crystal & system & functional & remark & result \\
\hline
2H-AlN & substitutional Zr on the Al site, charge -1, spin 1, about C3v symmetry, nucleus: Zr with 5 N at 2.14 to 2.66 Å, part of the defect and with the most spin & HSE06 & hardly checked against measurements for such a metal; the orbital term is left out, and may be large; the isotropic part lacks core polarization & axial ⁹¹Zr hyperfine coupling b (A∥ = a + 2b) -6.67 MHz \\
bare Co(0001) & N atom (bonded to 3 Si, and to Co of the surface) of intact adsorbed trisilylamine, coverage 1.19 per nm² & PBEsol ΔSCF on r2SCAN+rVV10 geometries & not checked against measurements; at best metastable, as a reacted form is lower & core-level N 1s binding-energy shift (relative to N bonded to 3 Si in gaseous SiH3(NSi2H6), after adding the adsorbate-free surface's work function) -1.44 eV \\
amorphous oxide of Ga and Zn in the atomic ratio 1:5 & O atom (bonded to 4 Zn at 1.91 to 2.08 Å), defect-free, melt-quenched sample 5 & r2SCAN & such values missed their lab check; a learned potential made the glass & quadrupole coupling C_Q of ¹⁷O -2.22 MHz; field-gradient asymmetry η 0.81 \\
amorphous In-Ga-Zn-O (In:Ga:Zn = 4:1:1) & Ga atom (bonded to 4 O at 1.82 to 1.88 Å), defect-free, melt-quenched sample 5 & HSE06 on r2SCAN geometries & such values missed their lab check; a learned potential made the glass & quadrupole coupling C_Q of ⁷¹Ga 15.5 MHz \\
(2×1) Si(100) with one hydrogen atom chemisorbed on each atom of the surface dimers & etch step H2O2(g) → H2O (near the surface, with no covalent bond to it) + O (on the site's neighbour Si and a further Si), with the surface's Si-Si parted (the first reaction of H2O2 near the Si-Si back bond of (*Si)2(*SiH)SiH; biaxially strained by -2%), lateral cell size: 1.14 nm² & RPBE//r2SCAN+rVV10 & not checked against measurements; a structure isn't fully relaxed & reaction energy (from the separated reactants to the product) -1.97 eV \\
Cl transport along the Σ9 (221) symmetric [1$\bar{1}$0]-tilt grain boundary in face-centered cubic Cu & - & r2SCAN & this method missed its lab check & segregation energy from its most stable site in bulk Cu (negative if bound) -0.78 eV \\
aqueous cleavage of the In-O bond of In(OH)2(H2O)-OGa(OH)2(H2O) (a cluster model of an oxide of In, Ga, Zn or Sn, such as IGZO or ITO) by H2O2 (keeping its O-O bond) & 3 extra explicit H2O, [etchant] = 1 M, incoming ligand coordinates to the metal first & PBE0-D3(BJ)/SMD//B3LYP-D4 & this method missed its lab check; the metal has fewer neighbors than in many solids, so may react far more easily than its film; the metal may hold too few waters; ωB97M-V's barriers on metals are below measured ones; forms with a further bridge, which can be much lower, were left out & log10 of the Eyring rate per bond in s⁻¹ (25 °C, 1 mol/L of etchant) 5.1 \\
amorphous In-Ga-Zn oxide (In:Ga:Zn = 1:3:2) & Zn atom (bonded to 4 O; 2.77 Å from the defect) at interstitial H (charge -1; as a hydroxyl; nearest metals Ga at 2.4 Å, Ga at 2.7 Å, Ga at 2.7 Å, In at 2.7 Å and In at 2.8 Å) & r2SCAN & not checked against measurements; a learned potential made the glass; metals trap two of the electrons, and in HSE06 such forms are almost never as stable as charge +1; without the cell's charged background, about 0.2 eV higher per unit of positive charge; with the core hole its sign may differ & initial-state Zn 1s binding-energy shift (relative to its element's mean in the defect-free film) 0.23 eV; initial-state Zn 1s binding-energy shift (relative to the same atom without the defect) 0.07 eV \\
the reaction SiFCH3* → SiCH3* + F* on Si-terminated Mo5Si3(110) & - & optB88-vdW//rev-vdW-DF2 & not checked against measurements & reaction energy (each species adsorbed separately) 0.34 eV \\
gaseous Ni(OH)(dmap) & name: (1-dimethylamino-2-propoxo)(hydroxo)nickel & G0W0@ωB97X-D3(BJ)//ωB97X-D3(BJ) & not checked against measurements & binding energy of occupied level 37 (counted from the highest, with levels of like energy grouped) 16.8 eV; binding energy of occupied level 38 (counted from the highest, with levels of like energy grouped) 17.1 eV; binding energy of occupied level 39 (counted from the highest, with levels of like energy grouped) 19.0 eV; binding energy of occupied level 40 (counted from the highest, with levels of like energy grouped) 20.5 eV; binding energy of occupied level 41 (counted from the highest, with levels of like energy grouped) 22.8 eV; binding energy of occupied level 42 (counted from the highest, with levels of like energy grouped) 23.6 eV \\
amorphous In-Ga-Zn oxide (In:Ga:Zn = 1:2:1) & O atom (bonded to 1 Ga and 2 Zn; 3.16 Å from the defect) at an O vacancy (charge +2; the missing O was bonded to 1 In and 2 Ga; nearest metals Ga at 2.0 Å, In at 2.4 Å, Ga at 3.0 Å, Ga at 3.1 Å and Ga at 3.2 Å) & r2SCAN & such values missed their lab check; a learned potential made the glass & quadrupole coupling C_Q of ¹⁷O 3.99 MHz; field-gradient asymmetry η 0.82 \\
hydroxylated α-Al$_2$O$_3$(0001) slab carrying 15.3 bridging OH groups per square nanometer of surface & surface O atom (bonded to 2 Al, and to Al of the adsorbate; level with the adsorbate-free surface's top heavy atom; one of 2 alike) beside the adsorbed product of the step O-H* + O-AlEt2* → (O)2AlEt* + C2H6 (earlier: AlEt3 monomer binds at O-H and loses Et as C2H6), surface concentration Γ = 0.73 nm⁻² & r2SCAN on r2SCAN+rVV10 geometries & the product may have lower forms & Bader charge of O (ground state) -1.65 e; Bader charge of O (with the core hole, counting its charge) -0.93 e; range of the initial-state O 1s shifts over the like atoms (highest less lowest) 0.13 eV \\